β-lithium metagallate was studied in PBE0, where its static dielectric constant equals 6.6. Experimentally, it has a static permittivity of 8.5 (for longitudinal-wave transducer element).